First-principles data

Formula  Space group  System  Theory  Remark  Result  measured
U3RuRh2Sn3  P-6  +0.5% biaxial strain in the (0001) plane  optB88-vdW  -  theoretical band gap 0.00 eV  -
In₇P₂As₃Sb₂  R3m, rhombohedral  ε = +1.5% along [0001], all other strain components zero  PET-OMat-S (machine-learned potential)  -  energy difference ΔE with respect to the unstrained lattice 1.812 meV per atom; σ (uniaxial, tension positive) 1.273 GPa  -
HfZr₂Pd₄As₄  Pm, monoclinic  +2.25% uniaxial strain parallel to [001]  DFT-PBEsol  -  V/N 17.8 A^3/atom  -
Gd2S3-type Y₂O₃  -  at a pressure of 10 GPa  DFT-HSE06  -  theoretical band gap 4.21 eV  Y2O3 (Ia-3) at ambient pressure: band gap 5.7 eV
L12 TiAl₃  -  -  SCAN  -  E_form -0.40 eV/atom  TiAl3 (I4/mmm): formation enthalpy -35 kcal/mol (298 K)
MnFe4Co15  P4/mmm  -  DFT-r2SCAN  -  total magnetic moment per atom 2.06 Bohr magnetons per atom  -
Li₂ThBi₂  P-3m1, trigonal  at a pressure of 2 GPa  TM  -  hole eff. mass (directional harmonic avg.) 0.266 m_0  -
ordered Mg₀.₄Cd₀.₂Zn₀.₄Se  I-4m2, tetragonal  +2.4% uniaxial strain parallel to [100]  DFT-r2SCAN  -  theoretical smallest direct gap 2.054 eV  -
Y₂Ni₃MnGe₄  P-4m2, tetragonal  (001) plane strained biaxially by -2.4%  DFT-PBEsol  -  total magnetic moment per atom 0.21 Bohr magnetons per atom  -
Au₅AgSb  P4/mmm, tetragonal  (100) plane strained biaxially by -3%  DFT-PBEsol  -  V/N 18.8 A^3/atom  -
ordered In₀.₅Ga₀.₅As  P3m1, trigonal  -  MACE-MPA-0 (machine-learned potential)  -  E_form -0.27 eV/atom  -
Hf2ZrTaW4Si4  Amm2  -  DFT-r2SCAN  -  a-axis lattice constant 8.843 Å; b lattice parameter 5.084 Å; lattice constant c 8.482 Å; crystallographic density D_x 12.86 g/cm3; mean NN distance 2.589 Å  -
PdCu₄Ag₂In₂  C2/m, monoclinic  -  DFT-HSE06  doubtful: it relaxed to a cell whose proportions differ from the given one's by over 8%  E_form -0.13 eV/atom  -
Pd5Ag  P4/mmm  -  DFT-PBEsol  -  DOS near E_F (about ±0.2 eV) 1.707 states/eV per atom  -
Zr₂GaB  R-3m, rhombohedral  (11-20) plane strained biaxially by +1%  DFT-r2SCAN  -  V/N 18.0 A^3/atom  -
GeH3Cl  Cmc21  at 2 GPa  rVV10  -  V/N 13.7 A^3/atom  -